* 4H-silicon carbide, C vacancy next to substitutional Mg on the Si site, 4H, charge state -1, S = 1/2, hexagonal C and quasi-cubic Si sites, approximately Cs symmetry: DD-PBE0 on HSE06 geometries net spin on all the C atoms 0.26 electrons, net spin on all the Mg atoms 0.03 electrons, net spin on all the Si atoms 0.71 electrons